Formula & System & Theory & Remark & Result \\
\hline
amorphous HfO$_{2}$ with a surface OH density of 6.7 nm⁻² & surface O atom (bonded to H and 3 Hf; 2.5 Å below the adsorbate-free surface's top heavy atom) beside intact adsorbed SiMe2Cl2, θ = 0.84 nm⁻² & HSE06 ΔSCF on r²SCAN+rVV10 geometries & its lab check passed, but had no case like this; one small patch, and a learned potential made the glass; at best metastable, as a reacted form is lower; a bond of the surface opens & E$_{B}$(O 1s) (adsorbate-free surface E$_{vac}$ = 0, calibrated to one experimental line) 537.00 eV; O 1s BE shift from the substrate signal 2.65 eV \\
bare monoclinic ZrO2(-111) & surface O atom (bonded to 2 Zr, and to C of the adsorbate; 0.1 Å above the adsorbate-free surface's top heavy atom) beside intact adsorbed CoCp(CO)2, coverage 0.75 per nm² & r²SCAN ΔSCF on r²SCAN+rVV10 geometries & its lab check passed, but had no case like this; less sure, as electrons probably drifted into a level that the hole pulls down & E$_{B}$(O 1s) (adsorbate-free surface E$_{vac}$ = 0, calibrated to one experimental line) 536.37 eV; O 1s BE shift from the substrate signal 1.22 eV; relaxation contribution to the O 1s chemical shift with respect to the substrate peak 0.51 eV \\
amorphous InGaZnO$_{4}$ with a surface OH density of 6.9 nm⁻² & O atom (in C4H11O3Si; bonded to C and Si; accepting an H bond from O) of the adsorbed product of the step O-Si(OEt)3* + H2O → O-Si(OH)(OEt)2* + EtOH (earlier: Si(OEt)4 binds at O-H and loses OEt as EtOH), θ = 0.86 nm⁻² & HSE06 ΔSCF on r²SCAN+rVV10 geometries & its lab check passed, but had no case like this; one small patch, and a learned potential made the glass; the surface is metastable, as it has a lower form; the product may have lower forms & E$_{B}$(O 1s) (adsorbate-free surface E$_{vac}$ = 0, calibrated to one experimental line) 536.75 eV; O 1s BE shift from the substrate signal 2.21 eV \\
hydroxylated hexagonal La2O3(0001), with 10.0 OH per nm² & surface O atom (bonded to H and 3 La; 0.2 Å below the adsorbate-free surface's top heavy atom) beside reacted SiHCl3 (split into Cl2HSi (on O) and Cl (on La)), coverage 0.83 per nm² & PBEsol ΔSCF on r²SCAN+rVV10 geometries & its lab check passed, but had no case like this; one of several forms of this termination; the surface is metastable, as it has a lower form; other products may be lower; a little less sure, as it converged slowly & E$_{B}$(O 1s) (adsorbate-free surface E$_{vac}$ = 0, calibrated to one experimental line) 534.10 eV \\
TaN(001)–amorphous HfO$_{2}$–TaN(001) junction with O added at an areal density of 4.8 nm⁻² & added O atom (bonded to 1 Hf at 2.07 Å and 4 Ta at 2.16 to 2.64 Å; 0.9 Å outside the electrode's outer plane) at O on N's site (0.9 Å outside the electrode's outer plane) in a stack & r²SCAN ΔSCF & atoms' shifts narrowly missed their lab check; one small model of the interface; the stack has a lower, rebuilt form; the oxide's binding energies are probably too high & Fermi-level-referenced O 1s binding energy (calibrated with one measured line) 531.07 eV \\
hydroxylated (001) face of anatase-phase TiO$_{2}$ bearing 4.7 terminal OH groups per square nanometer & surface O atom (bonded to 2 Ti, and to Hf of the adsorbate; 0.9 Å below the adsorbate-free surface's top heavy atom) beside intact adsorbed HfI4, θ = 0.78 nm⁻² & HSE06 ΔSCF on r²SCAN+rVV10 geometries & its lab check passed, but had no case like this; the real surface's full reconstruction is left out & E$_{B}$(O 1s) (adsorbate-free surface E$_{vac}$ = 0, calibrated to one experimental line) 535.98 eV; O 1s BE shift from the substrate signal 0.22 eV \\
clean C54-TiSi$_{2}$(001) slab & O atom (bonded to Mo, and to Ti of the surface) of intact adsorbed MoOCl4, θ = 0.64 nm⁻² & RPBE ΔSCF on r²SCAN+rVV10 geometries & its lab check passed, but had no case like this; the thin slab distorts; the surface is metastable, as it has a lower form; partly dissociated, with a bond stretched by over 18%; at best metastable, as a reacted form is lower & O 1s core-level binding energy relative to E$_{F}$ (calibrated against one experimental peak) 529.36 eV \\
orthorhombic Hf0.5Zr0.5O2 between W(001) electrodes with 6.0 more O per nm² & O atom (bonded to 2 W at 2.19 to 2.20 Å and 2 Hf at 2.23 to 2.25 Å; 2.6 Å from the defect's centre; 1.6 Å into the orthorhombic Hf0.5Zr0.5O2 from the electrode's outer plane that the polarization points away from) at an O vacancy (1.4 Å outside the electrode's outer plane that the polarization points away from) in a stack & r²SCAN ΔSCF & atoms' shifts narrowly missed their lab check; one small model of the interface; the stack has a lower, rebuilt form; atoms move off their sites; the defect has rebonded away from its first site; the oxide's binding energies are probably too high & Fermi-level-referenced O 1s binding energy (calibrated with one measured line) 530.40 eV \\
hydroxylated α-Al$_{2}$O$_{3}$(0001) (15.3 bridging OH/nm²) & surface O atom (bonded to 2 Al, and to Al of the adsorbate; level with the adsorbate-free surface's top heavy atom) beside the adsorbed product of the step O-AlMeCl* + O3 → O-AlCl(CH2-OOOH)* (earlier: AlMe2Cl monomer binds at O-H and loses Me as CH4), θ = 0.73 nm⁻² & HSE06 ΔSCF on r²SCAN+rVV10 geometries & its lab check passed, but had no case like this; the product may have lower forms & E$_{B}$(O 1s) (adsorbate-free surface E$_{vac}$ = 0, calibrated to one experimental line) 533.92 eV; O 1s BE shift from the substrate signal -0.24 eV \\
α-cristobalite SiO$_{2}$(101) slab with single (Q3) silanols at a coverage of 4.9 nm⁻² & O atom (in C3H8O3V; bonded to H and V; donating an H bond to O) of the adsorbed product of the step O-VO(OiPr)2* + H2O → O-VO(OH)(OiPr)* + iPrOH (earlier: VO(OiPr)3 binds at O-H and loses OiPr as iPrOH), θ = 0.61 nm⁻² & r²SCAN ΔSCF on r²SCAN+rVV10 geometries & its lab check passed, but had no case like this; the product may have lower forms & E$_{B}$(O 1s) (adsorbate-free surface E$_{vac}$ = 0, calibrated to one experimental line) 537.51 eV; O 1s BE shift from the substrate signal -0.46 eV; O 1s initial-state shift vs. the substrate line 0.23 eV; relaxation contribution to the O 1s chemical shift with respect to the substrate peak -0.69 eV \\
Mo(110)/a-Al$_{2}$O$_{3}$/Mo(110) (+6.2 O/nm²) & O atom (bonded to 2 Al at 1.70 to 1.72 Å with an angle of 142°; 3.1 Å from the defect's centre; 2.7 Å into the amorphous Al2O3 from the electrode's outer plane) at Si on Mo's site (0.3 Å into the electrode from the electrode's outer plane) in a stack & r²SCAN ΔSCF & atoms' shifts narrowly missed their lab check; one small model of the interface; the stack has a lower, rebuilt form; the oxide's binding energies are probably too high & Fermi-level-referenced O 1s binding energy (calibrated with one measured line) 530.25 eV \\
hydroxylated w-ZnO(0001) with a bridging OH coverage of 5.6 nm⁻² & surface O atom (bonded to 3 Zn, and to Sn of the adsorbate; level with the adsorbate-free surface's top heavy atom) beside the adsorbed product of the step O-H* + SnMe4 → O-SnMe3* + CH4, θ = 0.92 nm⁻² & r²SCAN ΔSCF on r²SCAN+rVV10 geometries & its lab check passed, but had no case like this; the slab has an unscreened polarization field; the slab's own field lowers the top's lines by roughly 0.2 eV against the substrate's; the product may have lower forms & E$_{B}$(O 1s) (adsorbate-free surface E$_{vac}$ = 0, calibrated to one experimental line) 533.29 eV; O 1s BE shift from the substrate signal 0.02 eV; O 1s initial-state shift vs. the substrate line 0.02 eV \\
bare Co(0001) & O atom (bonded to S) of intact adsorbed MeSO3H, coverage 1.19 per nm² & r²SCAN ΔSCF on r²SCAN+rVV10 geometries & its lab check passed, but had no case like this; at best metastable, as a reacted form is lower & O 1s core-level binding energy relative to E$_{F}$ (calibrated against one experimental peak) 532.18 eV \\
amorphous Ta2O5 with 4.7 OH per nm² & surface O atom (bonded to 2 Ta, and to Al of the adsorbate; 2.2 Å below the adsorbate-free surface's top heavy atom) beside the adsorbed product of the step O-H* + O-AlMe(OiPr)* → (O)2Al(OiPr)* + CH4 (earlier: AlMe2(OiPr) monomer binds at O-H and loses Me as CH4), coverage 0.79 per nm² & r²SCAN ΔSCF on r²SCAN+rVV10 geometries & its lab check passed, but had no case like this; one small patch, and a learned potential made the glass; the surface is metastable, as it has a lower form; the product may have lower forms & E$_{B}$(O 1s) (adsorbate-free surface E$_{vac}$ = 0, calibrated to one experimental line) 535.57 eV; O 1s BE shift from the substrate signal 0.34 eV; O 1s initial-state shift vs. the substrate line -0.21 eV; relaxation contribution to the O 1s chemical shift with respect to the substrate peak 0.55 eV \\
metal-insulator-metal structure with Pt(111) electrodes and an amorphous HfO$_{2}$ dielectric & added O atom (bonded to 4 Pt at 2.00 to 2.07 Å; 2.9 Å into the electrode from the electrode's outer plane) at interstitial O (2.9 Å into the electrode from the electrode's outer plane) in a stack & PBEsol ΔSCF on r²SCAN geometries & atoms' shifts narrowly missed their lab check; one small model of the interface; the stack has a lower, rebuilt form; includes a wider rearrangement of the stack & Fermi-level-referenced O 1s binding energy (calibrated with one measured line) 531.34 eV \\
(010) β-Ga$_{2}$O$_{3}$ hydroxylated to 5.8 bridging and 5.8 terminal OH/nm² & surface O atom (bonded to H and Ga, and to Ga of the adsorbate; 0.3 Å below the adsorbate-free surface's top heavy atom) beside the adsorbed product of the step O-GaEt2* + N2O → O-GaEt(OEt)* + N2 (earlier: GaEt3 binds at O-H and loses Et as C2H6), θ = 0.73 nm⁻² & r²SCAN ΔSCF on r²SCAN+rVV10 geometries & its lab check passed, but had no case like this; the product may have lower forms & E$_{B}$(O 1s) (adsorbate-free surface E$_{vac}$ = 0, calibrated to one experimental line) 537.84 eV; O 1s BE shift from the substrate signal 2.10 eV; O 1s initial-state shift vs. the substrate line 1.24 eV; relaxation contribution to the O 1s chemical shift with respect to the substrate peak 0.86 eV \\